[r²SCAN] monoclinic HfO2 (P21/c), Si–N complex (Si_Hf–N_i), charge -1, at a 4-fold site of O, C1 symmetry, atom: the defect's Si, with 3 O and 1 N as neighbours: largest eigenvalue of the on-site force-constant matrix (all other atoms held fixed) = 42.0 eV/Å², middle eigenvalue of the on-site force-constant matrix with all other atoms held fixed = 38.7 eV/Å², minimum principal value of the onsite force-constant tensor Φ_ii (all other atoms clamped) = 26.2 eV/Å²
[r²SCAN] ordered Hf0.5Zr0.5O2 (Pc), F–H complex (F_O–H_i), polar orthorhombic phase, Hf and Zr in alternate (001) planes, charge -2, at a 3-fold site of O, C1 symmetry, atom: the defect's H, with 2 Zr, 1 Hf, 3 O and 1 F as neighbours: largest eigenvalue of the on-site force-constant matrix (all other atoms held fixed) = 10.7 eV/Å², middle eigenvalue of the on-site force-constant matrix with all other atoms held fixed = 6.01 eV/Å², minimum principal value of the onsite force-constant tensor Φ_ii (all other atoms clamped) = 2.43 eV/Å², harmonic zero-point energy difference (H minus D) = 68 meV
[r²SCAN] diamond cubic Si, C in an interstitial position, charge 0, C2v symmetry, atom: the defect's C, with 3 Si as neighbours: largest eigenvalue of the on-site force-constant matrix (all other atoms held fixed) = 32.9 eV/Å², middle eigenvalue of the on-site force-constant matrix with all other atoms held fixed = 29.8 eV/Å², minimum principal value of the onsite force-constant tensor Φ_ii (all other atoms clamped) = 1.64 eV/Å²
[r²SCAN] InGaZnO4 (P2/m), native O interstitial, Ga and Zn ordered in rows, charge +1, C1 but nearly Cs symmetry, atom: the defect's O, with 1 O and 2 In as neighbours (remark: a nearby empty level may soften the modes too much): largest eigenvalue of the on-site force-constant matrix (all other atoms held fixed) = 35.6 eV/Å², middle eigenvalue of the on-site force-constant matrix with all other atoms held fixed = 6.01 eV/Å², minimum principal value of the onsite force-constant tensor Φ_ii (all other atoms clamped) = 4.89 eV/Å²
[r²SCAN] beta-Si3N4 (P63/m), C–C complex (C_N–C_Si), charge -1, Cs symmetry, atom: one of the defect's two C, with 1 C and 2 N as neighbours (remark: further local modes may be missing): largest eigenvalue of the on-site force-constant matrix (all other atoms held fixed) = 60.3 eV/Å², middle eigenvalue of the on-site force-constant matrix with all other atoms held fixed = 33.1 eV/Å², minimum principal value of the onsite force-constant tensor Φ_ii (all other atoms clamped) = 13.9 eV/Å²
[r²SCAN] 4H-SiC, C–C complex (C_i–C_i), 4H polytype, charge +2, Cs symmetry, atom: one of the defect's two C, with 2 C and 1 Si as neighbours: largest eigenvalue of the on-site force-constant matrix (all other atoms held fixed) = 100.8 eV/Å², middle eigenvalue of the on-site force-constant matrix with all other atoms held fixed = 23.5 eV/Å², minimum principal value of the onsite force-constant tensor Φ_ii (all other atoms clamped) = 6.21 eV/Å²
[r²SCAN] α-Al2O3 (R-3c), C on O's site, charge -2, C1 symmetry, atom: the defect's C, with 5 Al as neighbours: largest eigenvalue of the on-site force-constant matrix (all other atoms held fixed) = 39.3 eV/Å², middle eigenvalue of the on-site force-constant matrix with all other atoms held fixed = 30.7 eV/Å², minimum principal value of the onsite force-constant tensor Φ_ii (all other atoms clamped) = 23.2 eV/Å²
[r²SCAN] Si2N2O (Cmc21), O–vacancy complex (O_N–V_Si), charge -3, C1 symmetry, atom: the defect's O, with 2 Si as neighbours: largest eigenvalue of the on-site force-constant matrix (all other atoms held fixed) = 65.1 eV/Å², middle eigenvalue of the on-site force-constant matrix with all other atoms held fixed = 8.02 eV/Å², minimum principal value of the onsite force-constant tensor Φ_ii (all other atoms clamped) = 4.99 eV/Å²
[r²SCAN] diamond-cubic Ge (Fd-3m), H–O complex (H_i–O_i), at the measured lattice, charge +1, C2 symmetry, atom: the defect's H, with 1 O as neighbours: largest eigenvalue of the on-site force-constant matrix (all other atoms held fixed) = 42.7 eV/Å², middle eigenvalue of the on-site force-constant matrix with all other atoms held fixed = 4.34 eV/Å², minimum principal value of the onsite force-constant tensor Φ_ii (all other atoms clamped) = 0.30 eV/Å², harmonic zero-point energy difference (H minus D) = 84 meV
[r²SCAN] monoclinic ZrO2 (P21/c), Nb on Zr's site next to interstitial H, charge -1, C1 symmetry, atom: the defect's H, with 1 Nb, 3 O and 1 Zr as neighbours: largest eigenvalue of the on-site force-constant matrix (all other atoms held fixed) = 11.0 eV/Å², middle eigenvalue of the on-site force-constant matrix with all other atoms held fixed = 5.32 eV/Å², minimum principal value of the onsite force-constant tensor Φ_ii (all other atoms clamped) = 3.03 eV/Å², harmonic zero-point energy difference (H minus D) = 68 meV
[r²SCAN] cubic In2O3, O–O complex (O_i–O_i), charge 0, C1 symmetry, atom: the other of the defect's two O, with 1 O and 2 In as neighbours: largest eigenvalue of the on-site force-constant matrix (all other atoms held fixed) = 27.9 eV/Å², middle eigenvalue of the on-site force-constant matrix with all other atoms held fixed = 15.4 eV/Å², minimum principal value of the onsite force-constant tensor Φ_ii (all other atoms clamped) = 2.77 eV/Å²
[r²SCAN] anatase TiO2, N–H complex (N_O–H_i), charge 0, Cs symmetry, atom: the defect's N, with 1 H and 3 Ti as neighbours: largest eigenvalue of the on-site force-constant matrix (all other atoms held fixed) = 42.5 eV/Å², middle eigenvalue of the on-site force-constant matrix with all other atoms held fixed = 24.0 eV/Å², minimum principal value of the onsite force-constant tensor Φ_ii (all other atoms clamped) = 12.2 eV/Å²
[r²SCAN] molybdenite (MoS2) (P63/mmc), P–H complex (P_S–H_i), 2H polytype, at the measured lattice, charge 0, C3v symmetry, atom: the defect's H, with 1 P as neighbours: largest eigenvalue of the on-site force-constant matrix (all other atoms held fixed) = 22.2 eV/Å², middle eigenvalue of the on-site force-constant matrix with all other atoms held fixed = 1.21 eV/Å², minimum principal value of the onsite force-constant tensor Φ_ii (all other atoms clamped) = 1.20 eV/Å², harmonic zero-point energy difference (H minus D) = 64 meV
[r²SCAN] wurtzite GaN (P63mc), Si on N's site, charge 0, Cs but nearly C3v symmetry, atom: the defect's Si, with 4 Ga as neighbours: largest eigenvalue of the on-site force-constant matrix (all other atoms held fixed) = 21.2 eV/Å², middle eigenvalue of the on-site force-constant matrix with all other atoms held fixed = 17.7 eV/Å², minimum principal value of the onsite force-constant tensor Φ_ii (all other atoms clamped) = 14.3 eV/Å²
[r²SCAN] 2H-WSe2, O dopant on a Se site, 2H polytype, at the measured lattice, charge 0, C3v symmetry, atom: the defect's O, with 3 W as neighbours: largest eigenvalue of the on-site force-constant matrix (all other atoms held fixed) = 15.4 eV/Å², middle eigenvalue of the on-site force-constant matrix with all other atoms held fixed = 13.4 eV/Å², minimum principal value of the onsite force-constant tensor Φ_ii (all other atoms clamped) = 13.3 eV/Å²
[r²SCAN] zinc-blende AlAs, H in an interstitial position, charge +1, Cs but nearly C3v symmetry, atom: the defect's H, with 1 As and 1 Al as neighbours: largest eigenvalue of the on-site force-constant matrix (all other atoms held fixed) = 16.8 eV/Å², middle eigenvalue of the on-site force-constant matrix with all other atoms held fixed = 0.30 eV/Å², minimum principal value of the onsite force-constant tensor Φ_ii (all other atoms clamped) = 0.28 eV/Å², harmonic zero-point energy difference (H minus D) = 48 meV
[r²SCAN] HfSiO4 (I41/amd), F–Ti complex (F_O–Ti_Hf), charge +1, Cs symmetry, atom: the defect's F, with 1 Si and 1 Hf as neighbours: largest eigenvalue of the on-site force-constant matrix (all other atoms held fixed) = 27.6 eV/Å², middle eigenvalue of the on-site force-constant matrix with all other atoms held fixed = 5.95 eV/Å², minimum principal value of the onsite force-constant tensor Φ_ii (all other atoms clamped) = 3.39 eV/Å²
[r²SCAN] wurtzite AlN (P63mc), C in an interstitial position, charge 0, Cs symmetry, atom: the defect's C, with 1 N and 3 Al as neighbours (remark: the ground state's spin is unsure): largest eigenvalue of the on-site force-constant matrix (all other atoms held fixed) = 56.0 eV/Å², middle eigenvalue of the on-site force-constant matrix with all other atoms held fixed = 23.2 eV/Å², minimum principal value of the onsite force-constant tensor Φ_ii (all other atoms clamped) = 6.39 eV/Å²
[r²SCAN] beta-Ga2O3, N dopant on an O site, charge -1, at a 4-fold site of O, Cs symmetry, atom: the defect's N, with 4 Ga as neighbours: largest eigenvalue of the on-site force-constant matrix (all other atoms held fixed) = 32.3 eV/Å², middle eigenvalue of the on-site force-constant matrix with all other atoms held fixed = 19.7 eV/Å², minimum principal value of the onsite force-constant tensor Φ_ii (all other atoms clamped) = 16.8 eV/Å²
[r²SCAN] ZB GaAs, Si–H complex (Si_As–H_i), charge 0, nearly C3v symmetry, atom: the defect's H, with 1 Si and 1 Ga as neighbours: largest eigenvalue of the on-site force-constant matrix (all other atoms held fixed) = 17.6 eV/Å², middle eigenvalue of the on-site force-constant matrix with all other atoms held fixed = 0.30 eV/Å², minimum principal value of the onsite force-constant tensor Φ_ii (all other atoms clamped) = 0.29 eV/Å², harmonic zero-point energy difference (H minus D) = 49 meV
[r²SCAN] zinc-blende SiGe (F-43m), interstitial C, an ordered alloy, charge -1, Cs symmetry, atom: the defect's C, with 2 Si and 1 Ge as neighbours: largest eigenvalue of the on-site force-constant matrix (all other atoms held fixed) = 39.0 eV/Å², middle eigenvalue of the on-site force-constant matrix with all other atoms held fixed = 20.7 eV/Å², minimum principal value of the onsite force-constant tensor Φ_ii (all other atoms clamped) = 1.30 eV/Å²
[r²SCAN] α-quartz SiO2 (P3221), C on Si's site next to Ga on Si's site, charge 0, C1 symmetry, atom: the defect's C, with 3 O as neighbours: largest eigenvalue of the on-site force-constant matrix (all other atoms held fixed) = 85.0 eV/Å², middle eigenvalue of the on-site force-constant matrix with all other atoms held fixed = 62.0 eV/Å², minimum principal value of the onsite force-constant tensor Φ_ii (all other atoms clamped) = 19.9 eV/Å²
[r²SCAN] wurtzite ZnO (P63mc), C on O's site, charge 0, Cs symmetry, atom: the defect's C, with 4 Zn as neighbours: largest eigenvalue of the on-site force-constant matrix (all other atoms held fixed) = 14.2 eV/Å², middle eigenvalue of the on-site force-constant matrix with all other atoms held fixed = 8.49 eV/Å², minimum principal value of the onsite force-constant tensor Φ_ii (all other atoms clamped) = 8.28 eV/Å²
[r²SCAN] C (Fd-3m), As–N complex (As_C–N_C), charge 0, Cs symmetry, atom: the defect's N, with 2 C and 1 As as neighbours (remark: further local modes may be missing): largest eigenvalue of the on-site force-constant matrix (all other atoms held fixed) = 69.4 eV/Å², middle eigenvalue of the on-site force-constant matrix with all other atoms held fixed = 63.7 eV/Å², minimum principal value of the onsite force-constant tensor Φ_ii (all other atoms clamped) = 16.6 eV/Å²
[r²SCAN] zinc-blende InP (F-43m), Be on In's site next to interstitial H, charge 0, C3v symmetry, atom: the defect's Be, with 1 H and 3 P as neighbours (remark: further local modes may be missing): largest eigenvalue of the on-site force-constant matrix (all other atoms held fixed) = 8.50 eV/Å², middle eigenvalue of the on-site force-constant matrix with all other atoms held fixed = 8.50 eV/Å², minimum principal value of the onsite force-constant tensor Φ_ii (all other atoms clamped) = 3.01 eV/Å²